Computed values

crystal  space group  case  method  remark  result
HfTiO4  P21  (001) surface, 10.1 Å film  DFT (PBE)  -  ionization energy 4.44 eV
Hf2ZrSe3S3  -  freestanding sheet  HSE06@PBE  -  electron affinity 4.69 eV
LiOH (anhydrous lithium hydroxide)  P4/nmm  freestanding sheet, 4 layers  HSE06@PBE  -  calculated smallest direct gap 5.509 eV
MgGeN2 (magnesium germanium nitride)  P3m1  -  DFT (PBEsol)  -  formation energy -0.45 eV per atom
Pd2AgSn2  P3m1  neutral Sn-on-Pd antisite (next to 3 Ag, 3 Pd and 5 Sn), 30-atom cell  rSCAN  -  density of states within about 0.4 eV of the Fermi level 0.302 states/eV per atom
La4Mn7CoGe4  R3m  -  r2SCAN meta-GGA  doubtful: it includes the strain energy of another functional's geometry  formation energy -0.01 eV per atom
vanadium tungsten nitride (VW2N3)  R32  neutral vanadium vacancy (Vac_V), 24-atom cell  DFT-LDA  -  mean outward shift of the defect site's first shell of neighbours 0.071 Å; largest shift of a host atom 0.079 Å
gallium(III) antimonide-I  -  -  PBE+D3  -  volume 29.8 Å³ per atom